According to DFT-r2SCAN, PdIrVS4 [Imma] has a palladium 4d density of states at the Fermi energy per eV per palladium atom of 0.75, an iridium 5d density of states at the Fermi energy per eV per iridium atom of 0.43, a vanadium 3d density of states at the Fermi energy per eV per vanadium atom of 0.86 and a sulfur 3p density of states at the Fermi energy per eV per sulfur atom of 0.36.

According to DFT-r2SCAN, tetragonal CaPd12Sn3 [P4/mmm] has a calcium 3d density of states at the Fermi energy per eV per calcium atom of 0.17, a palladium 4d density of states at the Fermi energy per eV per palladium atom of 0.39, a tin 5s density of states at the Fermi energy per eV per tin atom of 0.057 and a tin 5p density of states at the Fermi energy per eV per tin atom of 0.14.

According to DFT-r2SCAN, Nb4AuSnC2 [P-6m2] has a niobium 4d density of states at the Fermi energy per eV per niobium atom of 0.66, a gold 5d density of states at the Fermi energy per eV per gold atom of 0.16, a tin 5s density of states at the Fermi energy per eV per tin atom of 0.093, a tin 5p density of states at the Fermi energy per eV per tin atom of 0.30 and a carbon 2p density of states at the Fermi energy per eV per carbon atom of 0.11.

At the DFT-r2SCAN level, tetragonal MgNiAu2 [P4/mmm] shows a nickel 3d density of states at the Fermi energy per eV per nickel atom of 0.34 and a gold 5d density of states at the Fermi energy per eV per gold atom of 0.056.

According to DFT-r2SCAN, cubic TaVMn4 [F-43m] has a tantalum 5d density of states at the Fermi energy per eV per tantalum atom of 0.52, a vanadium 3d density of states at the Fermi energy per eV per vanadium atom of 0.87 and a manganese 3d density of states at the Fermi energy per eV per manganese atom of 0.53.

According to DFT-r2SCAN, tetragonal BaPtIn3 [P4/nmm] has a barium 5d density of states at the Fermi energy per eV per barium atom of 0.59, a platinum 5d density of states at the Fermi energy per eV per platinum atom of 0.26, an indium 5s density of states at the Fermi energy per eV per indium atom of 0.073 and an indium 5p density of states at the Fermi energy per eV per indium atom of 0.46.

At the DFT-r2SCAN level, orthorhombic Y4Mg3Au10 [Cmce] shows an yttrium 4d density of states at the Fermi energy per eV per yttrium atom of 0.87 and a gold 5d density of states at the Fermi energy per eV per gold atom of 0.049.

At the DFT-r2SCAN level, tetragonal La4Mg3Co [P4/mmm] shows a lanthanum 5d density of states at the Fermi energy per eV per lanthanum atom of 1.06, a lanthanum 4f density of states at the Fermi energy per eV per lanthanum atom of 0.092 and a cobalt 3d density of states at the Fermi energy per eV per cobalt atom of 0.24.